First-principles data

Compound; Case; Functional; Remark; Result
OH-terminated amorphous HfO2 (6.7 OH nm⁻²); "reaction [C6H5FN]* + HfCl4 → Cl* + [C6H5FN]HfCl3 at a full inhibitor layer of FC6H4NH2 (bound by FC6H4NH2 + OH* → C6H5NF* + H2O; 3.3 per nm²), less one molecule per cell,, 10 Pa gas pressure, 1.19 nm² cell"; transition-state theory on r2SCAN+rVV10; "not checked against measurements; from a constrained structure, not a true saddle; in the adsorbed product the ligand only bridges to the surface; one patch of a glass that a learned potential made; with estimated vibrations"; "log10 of the net rate per site in s⁻¹, ignoring competing reactions (150 °C) -12.3; log10 of the net rate per site in s⁻¹, ignoring competing reactions (250 °C) -6.2; log10 of the net rate per site in s⁻¹, ignoring competing reactions (350 °C) -2.0"
OH-terminated amorphous SiO2 (4.1 OH nm⁻²); "reaction O-[C3H9Si]* + AlHMe2 → O-AlHMe* + [C3H9Si]Me (AlHMe2 = hydridodimethylaluminium) at a full inhibitor layer of (dimethylamino)trimethylsilane (bound by SiMe3(NMe2) + H* → SiC3H9* + C2H7N; 2.8 per nm²), 10 Pa gas pressure, 1.45 nm² cell"; transition-state theory on ωB97M-V//r2SCAN+rVV10; "not checked against measurements; one patch of a glass that a learned potential made; the slab has a lower form; with estimated vibrations"; "log10 of the net rate per site in s⁻¹, ignoring competing reactions (150 °C) -9.0; log10 of the net rate per site in s⁻¹, ignoring competing reactions (250 °C) -7.7; log10 of the net rate per site in s⁻¹, ignoring competing reactions (350 °C) -6.8"
bare TiN(100) slab; "reaction [C6H13S]* + Mo(CO)6 → [C6H13S]Mo(CO)5* + CO at a full inhibitor layer of hexanethiol (bound by HexSH → C6H13S* + ½ H2; 5.6 per nm²), less one molecule per cell,, 10 Pa gas pressure, 1.78 nm² cell"; transition-state theory on r2SCAN+rVV10; "not checked against measurements; a higher saddle may lie on the way; from a constrained structure, not a true saddle; other bonds change too; with estimated vibrations"; log10 of the reverse rate constant in s⁻¹ (250 °C) 8.9